According to r2SCAN+U, a configurationally random alloy of SrVxRu1−xO3 (x = 0.25) (Pm-3m) has a formation energy of -2.34 eV/atom.

According to DFT-r2SCAN, a configurationally random alloy of SixTi1−xC (x = 0.969) (F-43m) has a formation energy of -0.28 eV/atom.

According to r2SCAN+rVV10, LaC (C2/m) has a formation energy of -0.28 eV/atom.

At the DFT-r2SCAN level, a configurationally random alloy of ZnGexSi1−xAs2 (x = 0.107) (I-42d) shows a formation energy of -0.27 eV/atom.

According to r2SCAN+rVV10, a configurationally random alloy of MoxSi1−xS2 (x = 0.923) (R3m) has a formation energy of -0.90 eV/atom.

According to DFT-r2SCAN, Rb4B9S9 (P-1) has a formation energy of -0.88 eV/atom.

At the r2SCAN+U level, spinel MgFe2O4 shows a formation energy of -2.07 eV/atom. As measured, it has a formation enthalpy of -1441.5 kJ/mol (magnesioferrite, 298.15 K).

According to DFT-r2SCAN, a configurationally random alloy of Al2.5Rh1.5C3 (R-3m) (remark: The cell didn't keep the structure that is given, since its atoms moved up to 0.9 Å from their sites, so its values are those of a distorted form; Its Rh was calculated without spin, though such an ion may have a moment. In our three tests the state with spin was the lower, so these values may be a wrong state's) has a formation energy of 0.24 eV/atom.

According to r2SCAN+rVV10, a configurationally random alloy of AgInxGa1−xSe2 (x = 0.25) (I-42d) has a formation energy of -0.51 eV/atom.

At the DFT-r2SCAN level, a random alloy of Be0.933V0.067Se (F-43m) shows a formation energy of -0.89 eV/atom.

At the DFT-r2SCAN level, a configurationally random alloy of GaP1−xNx (x = 0.031) (F-43m) shows a formation energy of -0.51 eV/atom.

At the r2SCAN+rVV10 level, Ta2PtSe2S4 (C2/m) shows a formation energy of -0.93 eV/atom.

According to r2SCAN+rVV10, BiIn3Te2 (I4/mmm) has a formation energy of -0.28 eV/atom.

At the DFT-r2SCAN level, a configurationally random alloy of Ge1−xSnx (x = 0.256) (Fd-3m) shows a formation energy of 0.05 eV/atom.

At the r2SCAN+rVV10 level, Eu2Br5 (P21/m) shows a formation energy of -2.13 eV/atom.

At the r2SCAN+rVV10 level, a configurationally random alloy of SnxZr1−xSe2 (x = 0.242) (P-3m1) shows a formation energy of -1.26 eV/atom.

At the DFT-r2SCAN level, MgZn7Se8 (F-43m) shows a formation energy of -0.92 eV/atom.

At the DFT-r2SCAN level, a configurationally random alloy of Lu2RuSnO7 (Fd-3m) shows a formation energy of -2.60 eV/atom.

According to DFT-r2SCAN, Bi2MoO6 (Cmce) has a formation energy of -1.69 eV/atom.

According to DFT-r2SCAN, a random alloy of Zr0.95Sn0.05O2 (P21/c) has a formation energy of -3.64 eV/atom.

At the r2SCAN+rVV10 level, AuAlS2 (Pccm) shows a formation energy of -0.78 eV/atom.

At the DFT-r2SCAN level, Pb2CuO(PO4)(SO4) (P21/m) shows a formation energy of -1.61 eV/atom.

According to r2SCAN+rVV10, a configurationally random alloy of GexZn1−xTe (x = 0.867) (R3m) has a formation energy of -0.07 eV/atom.

According to r2SCAN+rVV10, ThTe2Br2 (C2/m) has a formation energy of -1.43 eV/atom.

According to r2SCAN+rVV10, a configurationally random alloy of InxAl1−xP (x = 0.369) (F-43m) has a formation energy of -0.58 eV/atom.

At the r2SCAN+rVV10 level, InGa2PaCl8 (P2/m) shows a formation energy of -1.48 eV/atom.

According to DFT-r2SCAN, a configurationally random alloy of FexNi1−xB (x = 0.233) (Cmcm) has a formation energy of -0.25 eV/atom.

At the DFT-r2SCAN level, a configurationally random alloy of IrxRh1−xGe (x = 0.5) (Pnma) shows a formation energy of -0.45 eV/atom.

According to r2SCAN+U, a configurationally random alloy of LaVxY1−xO3 (x = 0.125) (Pnma) has a formation energy of -3.76 eV/atom.

According to DFT-r2SCAN, a random alloy of Ba4Nb0.5Ta1.5O9 (P63/m) has a formation energy of -3.21 eV/atom.

At the DFT-r2SCAN level, a configurationally random alloy of Nb3SiB (P4/mbm) shows a formation energy of -0.66 eV/atom.

At the r2SCAN+rVV10 level, a configurationally random alloy of CuAl(Te1−xSex)2 (x = 0.25) (I-42d) shows a formation energy of -0.47 eV/atom.